Simulation summary

| Compound | Symmetry | Method | Remark | Result | experimental value |
|---|---|---|---|---|---|
| AgBiZrS4 | Imma | HSE06 | - | electronic permittivity 8.37; refractive index 2.89; birefringence 0.134; reflectance below the gap 0.236; electronic polarisability 28.9 Å³ per formula unit | - |
| Cs₄Fe₂O₅ | C2/c, No. 15 | r2SCAN+U and HSE06 | - | electronic permittivity 3.28; refractive index 1.81; birefringence 0.147; reflectance below the gap 0.083; electronic polarisability 25.7 Å³ per formula unit; highest polar longitudinal frequency 735 cm-1 | - |
| LiAl₂(OH)₆Cl | P6₃/mcm, No. 193 | HSE06 | - | electronic permittivity 2.33; refractive index 1.53; birefringence 0.045; reflectance below the gap 0.043; electronic polarisability 11.6 Å³ per formula unit | - |
| NaAl(CO₃)(OH)₂ | Imma, No. 74 | r²SCAN | - | electronic permittivity 2.35; ionic permittivity 3.20; refractive index 1.53; birefringence 0.124; reflectance below the gap 0.044; electronic polarisability 7.22 Å³ per formula unit | refractive index = 1.53 (dawsonite) |
| antifluorite K₂ReBr₆ | - | HSE06 | - | electronic permittivity 3.59; refractive index 1.90; birefringence 0.000; reflectance below the gap 0.096; electronic polarisability 30.2 Å³ per formula unit | - |
| CaCoN3 | C2/m | HSE06 | - | electronic permittivity 6.52; refractive index 2.55; birefringence 1.485; reflectance below the gap 0.191; electronic polarisability 11.4 Å³ per formula unit | - |
| CuGaSeS | Cc | r²SCAN | - | electronic permittivity 8.35; ionic permittivity 2.42; refractive index 2.89; birefringence 0.045; reflectance below the gap 0.236; electronic polarisability 13.7 Å³ per formula unit | - |
| AsP5 | Cm | HSE06 | - | electronic permittivity 10.6; refractive index 3.26; birefringence 0.683; reflectance below the gap 0.281; electronic polarisability 22.6 Å³ per formula unit | - |
| Ba₂LaMoO₆ | C2/m, No. 12 | HSE06 | - | electronic permittivity 4.56; refractive index 2.14; birefringence 0.031; reflectance below the gap 0.131; electronic polarisability 20.7 Å³ per formula unit | - |
| antiperovskite Mg₃AsN | - | HSE06 | - | electronic permittivity 8.61; refractive index 2.93; birefringence 0.000; reflectance below the gap 0.242; electronic polarisability 12.7 Å³ per formula unit | - |
| AgAlP₂S₆ | Fdd2, No. 43 | HSE06 | - | electronic permittivity 4.88; refractive index 2.21; birefringence 0.299; reflectance below the gap 0.142; electronic polarisability 30.1 Å³ per formula unit | - |
| double perovskite LiLa₂ReO₆ | - | HSE06 | - | electronic permittivity 4.73; refractive index 2.17; birefringence 0.040; reflectance below the gap 0.137; electronic polarisability 16.5 Å³ per formula unit | - |
| BaTbAgS₃ | C2/m, No. 12 | r2SCAN and r2SCAN+rVV10 | - | electronic permittivity 6.10; ionic permittivity 9.46; refractive index 2.47; birefringence 0.039; reflectance below the gap 0.180; electronic polarisability 22.1 Å³ per formula unit | - |
| Ba₂InOsO₆ | Fm3̄m, No. 225 | HSE06 | - | electronic permittivity 4.80; refractive index 2.19; birefringence 0.000; reflectance below the gap 0.139; electronic polarisability 18.6 Å³ per formula unit | - |
| Ag2RuF6 | C2/m | HSE06 | - | electronic permittivity 3.03; refractive index 1.74; birefringence 0.022; reflectance below the gap 0.073; electronic polarisability 12.8 Å³ per formula unit | - |
| Cu₃PSe₄ | Pmn2₁, No. 31 | r²SCAN | - | electronic permittivity 12.5; ionic permittivity 1.27; refractive index 3.54; birefringence 0.079; reflectance below the gap 0.313; electronic polarisability 30.9 Å³ per formula unit | - |
| Cs2Ba2(CO3)3 | I213 | r²SCAN | - | electronic permittivity 2.65; ionic permittivity 5.21; refractive index 1.63; birefringence 0.000; reflectance below the gap 0.057; electronic polarisability 23.6 Å³ per formula unit | - |
| Sr(OH)₂·H₂O | Pmc2₁, No. 26 | r2SCAN and r2SCAN+rVV10 | - | electronic permittivity 2.61; ionic permittivity 4.42; refractive index 1.61; birefringence 0.047; reflectance below the gap 0.055; electronic polarisability 6.11 Å³ per formula unit | - |
| CdZn₄Se₅ | R3m, No. 160 | r²SCAN | - | electronic permittivity 6.50; ionic permittivity 3.25; refractive index 2.55; birefringence 0.015; reflectance below the gap 0.190; electronic polarisability 36.9 Å³ per formula unit | - |
| MnNbF₆ | Fm3̄m, No. 225 | r2SCAN+U and HSE06 | has imaginary modes | electronic permittivity 2.10; refractive index 1.45; birefringence 0.000; reflectance below the gap 0.034; electronic polarisability 8.80 Å³ per formula unit; highest polar longitudinal frequency 656 cm-1 | - |
| scheelite-type YCrO₄ | - | HSE06 | - | electronic permittivity 4.63; refractive index 2.15; birefringence 0.068; reflectance below the gap 0.133; electronic polarisability 9.20 Å³ per formula unit | - |
| SrCaCu₂F₈ | I4̄, No. 82 | r2SCAN and HSE06 | - | electronic permittivity 2.24; ionic permittivity 5.97; refractive index 1.50; birefringence 0.049; reflectance below the gap 0.040; electronic polarisability 11.3 Å³ per formula unit | - |
| NiAsO₃ | P1, No. 1 | HSE06 | - | electronic permittivity 3.85; refractive index 1.96; birefringence 0.061; reflectance below the gap 0.106; electronic polarisability 6.99 Å³ per formula unit | - |
| BaBiGaO₄ | P2₁/m, No. 11 | HSE06 | - | electronic permittivity 3.51; refractive index 1.87; birefringence 0.022; reflectance below the gap 0.093; electronic polarisability 13.8 Å³ per formula unit | - |
| CdI2-type VCl2 | P-3m1 | r2SCAN+U+rVV10 and HSE06 | - | electronic permittivity 3.37; ionic permittivity 1.00; refractive index 1.84; birefringence 0.193; reflectance below the gap 0.087; electronic polarisability 6.80 Å³ per formula unit | - |
| koettigite (Zn₃(AsO₄)₂·8H₂O) | - | r2SCAN and r2SCAN+rVV10 | - | electronic permittivity 2.81; ionic permittivity 3.85; refractive index 1.68; birefringence 0.059; reflectance below the gap 0.064; electronic polarisability 27.2 Å³ per formula unit | refractive index = 1.638 (koettigite, at 589 nm) |
| CaPdF₆ | P3̄1c, No. 163 | r²SCAN | - | electronic permittivity 2.57; ionic permittivity 2.58; refractive index 1.60; birefringence 0.025; reflectance below the gap 0.054; electronic polarisability 9.25 Å³ per formula unit | - |
| Zn3(AsO4)2 | P21/c | r²SCAN | - | electronic permittivity 3.17; ionic permittivity 6.88; refractive index 1.78; birefringence 0.061; reflectance below the gap 0.079; electronic polarisability 17.2 Å³ per formula unit | - |
| weberite-type Cd₂Sb₂O₇ | - | r²SCAN | - | electronic permittivity 4.22; ionic permittivity 13.6; refractive index 2.05; birefringence 0.032; reflectance below the gap 0.119; electronic polarisability 16.9 Å³ per formula unit | - |
| antarcticite (CaCl₂·6H₂O) | - | HSE06 | - | electronic permittivity 2.38; refractive index 1.54; birefringence 0.053; reflectance below the gap 0.045; electronic polarisability 15.2 Å³ per formula unit | refractive index = 1.5504 (single crystal, at 589 nm, in the basal plane) |
| Ni3Mo2O8(SeO3) | P-1 | r2SCAN+U and HSE06 | - | electronic permittivity 4.33; ionic permittivity 4.94; refractive index 2.08; birefringence 0.112; reflectance below the gap 0.123; electronic polarisability 25.2 Å³ per formula unit | - |
| CdSe | R3m, No. 160 | r2SCAN and r2SCAN+rVV10 | - | electronic permittivity 6.41; ionic permittivity 3.26; refractive index 2.53; birefringence 0.009; reflectance below the gap 0.188; electronic polarisability 8.72 Å³ per formula unit | CdSe (P63mc): electronic permittivity = 6, refractive index = 2.5 (infrared transparency range), size of the birefringence = 0.0195 (single crystal, at 2600 nm) |